In experiments on unstrained Si3N4 (γ, spinel, Fd-3m), the band gap is 5.05 eV (direct). According to DFT (PBE), willemite-II trisilicon tetranitride (+0.8% uniaxial strain parallel to [001]) has a calculated Eg^dir of 4.195 eV.

According to hybrid DFT (HSE06), Al1 In1 P1 Sb1 (Pmm2) (strained +1.5% in shear between [010] and [100]) has a calculated Eg^dir of 0.743 eV.

At the HSE06@PBE level, Cd1 Cl4 Mg1 (P2/m) shows a calculated Eg^dir of 5.164 eV.

According to DFT (PBEsol), TiSiO4 (titanium orthosilicate) (P-4m2) (pressure: 5 GPa) has a calculated Eg^dir of 3.228 eV.

According to HSEsol, LuBO3 (Pnma) (at 3 GPa) has a calculated Eg^dir of 6.562 eV.

According to GW (G0W0 from PBE), C2 Cs2 Pt1 (P-3m1) has a calculated Eg^dir of 1.762 eV.

At the DFT (LDA) level, a two-dimensional (2D) nanosheet of S2 Se2 Si1 Sn1 (+3% in-plane biaxial strain) (remark: doubtful: the gap is so narrow that the bands may be crossed or inverted) shows a calculated Eg^dir of 0.501 eV.

According to PBE0, F4 Rb1 Tl1 (P4/mbm) has a calculated Eg^dir of 5.219 eV.